Calculated properties

## Li4ZnF6 [P-31m]
DFT-r2SCAN results
total magnetic moment per atom: 0.00 μ_B/atom